Simulation summary

Within HSE06-D3(BJ)//r2SCAN+rVV10, the etch step (*Si)2(*SiH)Si• + F2(g) → (*Si)2(*SiH)SiF + F(g) (the dangling bond taking F from F2) on Si(100)(2×1) with two H atoms per dimer (one on each Si) (1.18 nm² supercell) (remark: this method missed its lab check on barriers; no saddle was found; other bonds change too; semilocal DFT tends to lower or remove radicals' barriers) is found to have an overall barrier (largest rise from any state to a later one, desorption included) of 3.82 eV.